- ZnTe, yttrium at the zinc position: r²SCAN+rVV10 with HSE06 band edges (remark: the carriers may be the host's own; spin-orbit coupling matters here, and is left out; less sure for a partly filled d or f shell; this method missed its lab check) transition level above valence band (+1/-1) 2.06 eV, transition level below conduction band (+1/-1) 0.27 eV
- InP, vacancy on In's site, q = -3, no scattering by free electrons or holes: PBEsol (partly with r²SCAN force constants) + T-matrix and Boltzmann transport (remark: the same calculation in r2SCAN missed its lab check on dopants that give free carriers; the defect's scattering is probably a little low; the change in the bonds probably reaches beyond the atoms calculated; from a small supercell, whose images affect the defect strongly; a lower structure may have been missed; this charge state may not be the stable one) lattice thermal conductivity at 300 K (1e17 defects/cm³) 50.4 W/(m K), lattice thermal conductivity at 300 K (1e18 defects/cm³) 45.4 W/(m K), lattice thermal conductivity at 300 K (1e19 defects/cm³) 29.1 W/(m K), lattice thermal conductivity at 300 K (1e20 defects/cm³) 12.1 W/(m K)
- W-terminated WC-type WC(0001) / fcc Rh(111) junction, sequence from the lowest layer up, 13:16 near-coincidence of surface cells, strains within 1.2%, 14° rotation between one crystal's close-packed rows and the next's: r2SCAN (remark: this method missed its lab check; an idealized interface; it has moments that may be an artifact; a lower structure may exist) work of adhesion (between the lower WC and the upper Rh) 5.22 J/m²
- amorphous Si2N2O, one Kr atom, at one cell's bottleneck, in a ring of 6 Si, 3 N and 3 O atoms, centred 1.46 Å from the nearest atom of the undisturbed glass, closest contact Kr to Si 2.24 Å: transition-state theory on r²SCAN+rVV10 (remark: not checked against measurements; a learned potential made the glass; bonds of the glass change; uncertain by an order of magnitude or more; a real film may be far more permeable) log10 of the permeability in mol/(m s Pa) (that cell's, dilute gas, 25 °C) -142.4, log10 of the permeability in mol/(m s Pa) (that cell's, dilute gas, 200 °C) -95.2, log10 of the permeability in mol/(m s Pa) (that cell's, dilute gas, 400 °C) -71.3, log10 of the permeability in mol/(m s Pa) (that cell's, dilute gas, 900 °C) -47.1
- single Co adatom on a 1-ML pseudomorphic Co film on Cu(100): RPBE (remark: the same calculation in r2SCAN+rVV10 missed its lab check on metal adatoms; the added element's arrangement is assumed) adsorption energy from the free atom (negative if bound) -4.093 eV
- Sr-substituted m-phase Hf0.5Zr0.5O2 (P21/c) with a Sr cation fraction of 3.12% and a compensating O-vacancy fraction of 1.56%, 0% biaxial strain relative to the polar phase's (111) plane, lowest-energy orientation for this phase, one Zr16Hf15SrO63 SQS cell: r²SCAN+rVV10 (remark: the monoclinic phase is strongly distorted) density 7.671 g/cm³, effective polar phonon frequency 247 cm-1
- methyl-terminated OSG (SiCOH) with Me/Si ≈ 0.67 (Si27C18O45H54 cell), one H2 molecule, one amorphous cell, at the diffusion path's bottleneck, nearest atom 2.01 Å from its center in the gas-free matrix, minimum penetrant–matrix distance H–H 2.38 Å: rev-vdW-DF2 on r²SCAN+rVV10 geometries (remark: not checked against measurements; the glass is a bond-switching model; the top is approximate, as no saddle converged) barrier to permeation (highest point of the easiest path through the glass, relative to the free gas) 0.05 eV, barrier to diffusion (highest point of the easiest path through the glass, relative to the lowest site) 0.16 eV
- Pd5ZnP (space group P4/mmm): RPBE (remark: not checked against measurements) squared Drude plasma energy (along a) 17.4 eV², squared Drude plasma energy (along c) 21.8 eV²
- surface reaction CpH(ads) → Cp(ads) + H(ads) on Al3Sc(111) with Al/Sc termination: optB88-vdW//rev-vdW-DF2 (remark: the same calculation in rev-vdW-DF2 missed its lab check) activation barrier from the adsorbed reactant 0.38 eV, energy of the transition state relative to the gas-phase reactant -0.82 eV
- gas-phase reaction Hf(NHtBu)(NMe2)3 → Hf(NH2)(NMe2)3 + Me2C=CH2: transition-state theory on ωB97M-V//PBE0-D3(BJ) (remark: not checked against measurements) log10 of the high-pressure rate constant in s⁻¹ (200 °C) -19.2, log10 of the high-pressure rate constant in s⁻¹ (300 °C) -13.5, log10 of the high-pressure rate constant in s⁻¹ (400 °C) -9.5
- gas-phase reaction NH3 + cyclo[OSiH2OSiH2OSiH2] → NH2SiH2OSiH2OSiH2OH, second reactant: a molecular model of a siloxane ring of three Si; surface modeled: silica: ωB97M-V//ωB97X-D3(BJ) (remark: not checked against measurements) activation enthalpy at 298 K (from separated reactants, singlet path) 112.0 kJ/mol
- an extra W atom in amorphous TaB2, relaxed from the largest voids, mean over sites: r2SCAN (remark: not checked against measurements; a learned potential made the glass; the glass settled further at some sites) solution energy (against bulk W) 0.63 eV
- low-density amorphous structure of InGaZnO4 at 5.53 grams per cubic centimetre, O atom (neighbours Ga at 1.83 Å (which has 4 O), Ga at 1.87 Å (3 O), Zn at 1.90 Å (4 O); 3.48 Å from the defect) at an O vacancy (charge 0; the missing O was bonded to 3 In and 1 Ga; nearest metals In at 1.5 Å, Ga at 1.8 Å, In at 2.6 Å, In at 2.7 Å and Ga at 3.2 Å): HSE06 ΔSCF on r²SCAN geometries (remark: not checked against measurements; a learned potential made the glass; includes a lasting rearrangement of the glass) core-level O 1s binding-energy shift (relative to its element's mean in the defect-free film) 0.00 eV
- gas-phase reaction SnMe3(NEt2) → SnMe3(NHEt) + C2H4: ωB97M(2)//PBE0-D3(BJ) (remark: not checked against measurements) reaction enthalpy at 298 K 78.5 kJ/mol
- amorphous In-Ga-Zn oxide (In:Ga:Zn = 1:3:2), O atom (bonded to 2 In and 2 Ga; to 2 In and 1 Ga without the defect; 3.95 Å from the defect) at interstitial H (charge -1; as a hydroxyl; nearest metals Zn at 2.4 Å, In at 2.7 Å, In at 2.8 Å, Ga at 2.8 Å and Ga at 3.0 Å): LAK on r²SCAN geometries (remark: such values missed their lab check; a learned potential made the glass; it may ionize in a larger cell; metals trap two of the electrons, and in HSE06 such forms are almost never as stable as charge +1) quadrupole coupling C_Q of ¹⁷O -2.50 MHz
- the reaction CHC* → CH* + C* on Co/Si-terminated CoSi(100): rev-vdW-DF2 C-C distance in the transition state (breaking bond) 2.17 Å, magnitude of the transition state's imaginary frequency (rigid slab) 359 cm-1, net Bader charge on the adsorbate in the transition state -2.53 e, zero-point correction to the forward barrier -0.06 eV
- clean ZrN(100) surface, surface N atom (bonded to 5 Zr; level with the surface's top heavy atom; one of 13 alike): RPBE ΔSCF on r²SCAN+rVV10 geometries (remark: its lab check passed, but had no case like this) core-level N 1s binding energy (from the Fermi level, calibrated to one measured line) 396.89 eV, core-level N 1s binding-energy shift (relative to the substrate's own line) -0.40 eV
- gas-phase reaction Sn(OEt)4 + NH3 → Sn(NH2)(OEt)3 + EtOH: ωB97M(2)//PBE0-D3(BJ) (remark: not checked against measurements; the saddle lies below the separated products; the barrier from the reactants' complex may be much higher) activation enthalpy at 298 K (one step, from separated reactants) 10.3 kJ/mol
- amorphous Si3N4 with 4.3 NH2 and 4.3 NH per nm², tetrakis(dimethylamido)hafnium adsorbed on a full inhibitor layer of benzotriazole (bound by benzotriazole + NH2* → C6H4N3* + NH3; 3.4 per nm²), less one molecule per cell,, 1.16 nm² cell: r²SCAN+rVV10 (remark: one patch of a glass that a learned potential made; the slab has a lower form) shortest distance from the molecule's H to an inhibitor's N 2.50 Å, height of the precursor's Hf above the undisturbed layer's top heavy atom -0.2 Å, net Bader charge of the adsorbed molecule 0.00 e
- a-In–Ga–Zn–O with cation ratio In:Ga:Zn = 4:1:1, Ga atom (neighbours O at 1.82, 1.82, 1.84 and 1.96 Å; nearest metal Zn at 2.95 Å; 2.44 Å from the defect) at interstitial H (charge +1; as a hydroxyl; nearest metals Ga at 2.4 Å, In at 2.7 Å, In at 2.7 Å, Ga at 2.9 Å and Ga at 3.1 Å): HSE06 on r²SCAN geometries (remark: such values missed their lab check; a learned potential made the glass) quadrupole coupling C_Q of ⁷¹Ga 24.7 MHz, field-gradient asymmetry η 0.41
- one Ru atom on free-standing pristine monolayer 1H-MoS2: RPBE on r²SCAN+rVV10 geometries (remark: not checked against measurements; assumes that the spin changes freely) barrier to pass through the sheet from where it lands 3.54 eV
- gas-phase reaction cyclo[CH(CH3)CH2CH2CH2CH2CH2] → cyclo[CH(CH3)CH2CH2CHCHCH2] + H2: CCSD(T)//PBE0-D3(BJ) (remark: not checked against measurements) reaction enthalpy at 298 K 119.4 kJ/mol
- MoOI2* dissociation to MoI2* + O* at the (321) surface of molybdenum: harmonic transition-state theory on RPBE//rev-vdW-DF2 (remark: a bond is so stretched that an adsorbate may be little more than its pieces; the barrier may be far too high, as the path may not begin at the reactant's lowest pose) log10 of the forward rate constant in s⁻¹ (200 °C) 7.0, log10 of the forward rate constant in s⁻¹ (300 °C) 8.0, log10 of the forward rate constant in s⁻¹ (400 °C) 8.7
- diamond cubic Si (space group Fd-3m), interstitial Ta, charge +2, spin 3/2, about Td symmetry, nucleus: Si with 4 Si at 2.35 to 2.36 Å, 5.96 Å from the atom with the most spin, mean of 12 alike: DD-PBE0 on HSE06 geometries (remark: sensitive to the k-mesh) net spin on the atom (in its Voronoi cell) 0.009 electrons
- a-SiO2 (4.1 OH/nm²), gain peak (mostly the bend of OH bonded to Si) in the infrared difference spectrum (after less before, reacting groups only, field normal to the surface, 20 cm-1 line width) of the step O-H* + O-Hf(C5H5)(NMe2)2* → (O)2Hf(C5H5)(NMe2)* + HNMe2 (earlier: HfCp(NMe2)3 binds at O-H and loses NMe2 as HNMe2), A_cell = 1.5 nm²: r²SCAN+rVV10 (remark: such values missed their lab check in r2SCAN+rVV10; one small patch, and a learned potential made the glass; the product may have lower forms) harmonic wavenumber 1135 cm-1
- CH3CH(a) → CH3(a) + CH(a) on the ruthenium (0001) surface: rev-vdW-DF2 C-C distance in the transition state (breaking bond) 1.93 Å, magnitude of the transition state's imaginary frequency (rigid slab) 511 cm-1, net Bader charge on the adsorbate in the transition state -0.46 e, zero-point correction to the forward barrier -0.04 eV
- gas-phase dissociation SnMe3(acac) → SnMe3 + acac, acac: acetylacetonato: PBE0-D3(BJ)//ωB97X-D3(BJ) (remark: not checked against measurements) bond dissociation energy at 0 K 3.14 eV
- gaseous MoCl2(PMe3), name: dichloro(trimethylphosphine)molybdenum: ωB97X-D3(BJ) Hirshfeld charge on the Mo atom 0.37 e, Hirshfeld charge on each Cl atom -0.36 e, Hirshfeld charge on the trimethylphosphine ligand 0.35 e, Hirshfeld spin population on the Mo atom 3.49, Hirshfeld spin population on each Cl atom 0.16, Hirshfeld spin population on the trimethylphosphine ligand 0.18
- In (single atom) / free-standing pristine 1L 1T-HfS2: RPBE on r²SCAN+rVV10 geometries (remark: the same calculation in r2SCAN+rVV10 missed its lab check; may not be converged) energy relative to the free atom (at the transition state for passing through) 3.65 eV
- gaseous Rh(CO)(NMe3), name: carbonyl(trimethylamine)rhodium: ωB97M-V//ωB97X-D3(BJ) (remark: not checked against measurements; a ground state's spin is unsure) adiabatic ionization energy 6.49 eV
- gaseous RhOBr, name: bromooxorhodium: ωB97M-V//ωB97X-D3(BJ) electronic energy of the quintet relative to the triplet 0.54 eV
- initially bare Pt(111), after adsorbing 5.0 I per nm², removal of one surface atom as PtI2(g), 0.80 nm² cell: RPBE//r²SCAN+rVV10 (remark: not checked against measurements; an upper bound) removal energy (at the easiest site found, with any ligands taken from the surface) 3.45 eV